Ga6CoBa (P4/mmm), (100) surface plane by r2SCAN meta-GGA → surface energy per unit area 0.85 J m⁻²
CaIrZn (Cmcm), neutral Zn vacancy by r2SCAN meta-GGA → ΔM_tot per vacancy 0.00 μB
Sn27CdO42 (R3) by rev-vdW-DF2 → mass per unit volume 5.50 g/cm^3, E_hull (compound itself excluded from the hull) 53 meV/atom
W35C37 (Amm2) by r2SCAN meta-GGA → G 271 GPa, Young's modulus E 658 GPa
Sn5O6 (P2_1), (711) surface plane by r2SCAN meta-GGA (remark: may be polar) → surface energy per unit area 0.38 J m⁻²
Ni5VGe3 (P6_3/mcm), (11-20) surface plane by r2SCAN meta-GGA → surface energy per unit area 1.78 J m⁻²
OsV4 (R-3m) by r2SCAN meta-GGA → G 88 GPa, Young's modulus E 235 GPa
germanium triphosphide (GeP3) (R-3m) by r²SCAN+rVV10 → equilibrium crystal shape (ECS) elongation 1, flatness of the equilibrium crystal habit 2, Wulff area fraction of the main facet family 35 %, weighted surface energy γ̄ (Wulff shape) 0.59 J m⁻², energy of formation of a 5 nm nanocrystal 0.100 eV per atom, equilibrium morphology sphericity 0.84
Zr2SnC MAX phase (P63/mmc) by r2SCAN meta-GGA → mass per unit volume 7.19 g/cm^3, E_hull (compound itself excluded from the hull) -17 meV/atom, cohesion energy 6.44 eV per atom, electronic density of states at the Fermi level N(EF) 0.39 per eV per atom; vs measured: density = 7.16 g/cm³
NbTaC2 (P4/nmm) by GGA-PBEsol → mass per unit volume 11.27 g/cm^3, E_hull (compound itself excluded from the hull) 15 meV/atom, electronic density of states at the Fermi level N(EF) 0.34 per eV per atom
Zr5Y3CsN9 (P3m1), face: (0 1 6) by a learned potential, on slabs that it relaxed and DFT didn't → Wulff area fraction of the main facet family from slabs relaxed with a machine-learning potential but not with DFT 68 %, equilibrium morphology elongation (slabs optimised with an ML potential, not with DFT) 1, sphericity of the equilibrium crystal shape from slabs relaxed with a machine-learning potential rather than DFT 0.58, area fraction of {016} facets in the Wulff shape (MLIP-relaxed slabs, no DFT relaxation) 32 %
δ-Al3Pd2 (P-3m1) by MS2 → magnetization M 0.00 μB/atom
IrRuVMg (F-43m) by r2SCAN meta-GGA → volume per atom 13.8 Å³ per atom
Sr2AgAsI2 (P63/mmc) by r²SCANh → calculated band-gap energy 1.37 eV
Zr5Ge2Bi2 (Cmce) by r2SCAN meta-GGA → G 36 GPa, Young's modulus E 97 GPa
V12Ag11O36 (Cm) by r2SCAN meta-GGA → G 15 GPa, Young's modulus E 43 GPa
K2BaO2 (P-3m1), (0001) surface by band alignment in G0W0 (on r²SCAN's bands) → ionisation energy of the most stable surface (G₀W₀) 2.69 eV, electron affinity from one-shot GW -1.52 eV
NbZr2N3 (I4/mmm), neutral nitrogen vacancy by r²SCAN with the RPA's correction → RPA-corrected E_f(V_N) 1.73 eV
beta-tin tungstate by HSE06 hybrid DFT → calculated smallest direct gap 4.98 eV, calculated Eg (with SOC) 4.78 eV, mass per unit volume 5.56 g/cm^3, E_hull (compound itself excluded from the hull) -1 meV/atom; vs measured: optical gap = 2.91 eV (β, powder, microcubes)
BaRuIrAs2 (I-4m2), (001) surface, slab: large by BEEF-vdW, on RPBE's structures → CO adsorption energy (BEEF-vdW) -0.54 eV
Sn7MoMg8Sb16 (P-4), (110) surface plane by r²SCAN+rVV10 → surface energy per unit area 0.64 J m⁻²
Ca8Ge15MoO40 (Pm) by r²SCANh (remark: the magnetic order is undecided) → highest magnetic moment on any atom 0.96 μB, Js 0.03 T
Re2Mo3W3Zr4 (C2/m) by r2SCAN meta-GGA → K0 224 GPa
NbScF7 (P4_2nm) by BEEF-vdW (remark: the magnetic order is undecided) → highest magnetic moment on any atom 0.49 μB, Js 0.00 T, energetic preference for ferromagnetism over the lowest-lying alternative ordering 0.0 meV per magnetic atom
W8HgCu7O32 (C2) by r²SCAN+U → volume per atom 11.2 Å³ per atom
WNa8O6 (R-3) by r2SCAN meta-GGA → magnetization M 0.00 μB/atom
GaTi4C3 MAX phase by r2SCAN meta-GGA → magnetization M 0.00 μB/atom
Ti6N7 (P-3m1) by r2SCAN meta-GGA → volume per atom 9.5 Å³ per atom
Ca6KCsGe2As2 (P2/m) by r2SCAN meta-GGA → magnetization M 0.00 μB/atom
VCoZnO4 (Imma), element: O by r²SCAN+U → surface oxygen vacancy formation energy 3.36 eV
AgSr2SF3 (P4/nmm) by HSE06 hybrid DFT → calculated smallest direct gap 2.50 eV, calculated Eg (with SOC) 2.49 eV
AlSc3O6 (R-3) by DD-RSH-CAM → calculated DD-RSH-CAM minimum direct gap minus fundamental gap 0.04 eV